DFT results

Calculations on molybdenum substituting for hafnium (MoHf) in HfTi₅C₃ (C2/m, No. 12) (1 in 4) with r²SCAN yield a density of states N(E) averaged over approximately EF ± 0.4 eV of 0.583 states/eV per atom.

Calculations on Re substituting for Zr in rock-salt ZrN (Fm-3m) (1 in 16) with TM yield a density of states N(E) averaged over approximately EF ± 0.4 eV of 0.349 states/eV per atom.

Calculations on zinc substituting for arsenic (ZnAs) in BaRh₂SnAs (I4mm, No. 107) (1 in 5) with optB88-vdW yield a density of states N(E) averaged over approximately EF ± 0.4 eV of 0.446 states/eV per atom.

Calculations on Ta₃V₃SiGe₂ (P6̄2m, No. 189) with LDA (VWN) yield a density of states N(E) averaged over approximately EF ± 0.4 eV of 0.927 states/eV per atom, a spin polarization near EF of -3.89 % and a largest local magnetic moment (spin contribution) of 0.520 Bohr magnetons.